Calculations on Be_Ta in a-Ni₅₀Ta₅₀ (averaged over sites) with RPBE on r²SCAN geometries (remark: the same calculation in r2SCAN missed its lab check; a learned potential made the glass; some hops differ from the host atom's; only 2 sites gave a value; sites were chosen for an easy hop of the host's atom) yield a difference in vacancy-mediated diffusion activation energy from Ta self-diffusion, taken as barrier difference less vacancy binding energy of 0.56 eV.